As2O5 in P212121, As vacancy, site 4a at 0.12 0.65 0.9, in equilibrium with the phases into which the crystal would decompose by r2SCAN with HSE06 band edges (remark: further charges may be stable) → formation energy with Fermi level in mid gap 8.39 eV
Tm4O4(BO3)Cl in P21/c, Cl vacancy, in the growth that favours it most by r2SCAN with HSE06 band edges (remark: further charges may be stable) → formation energy with Fermi level in mid gap 0.35 eV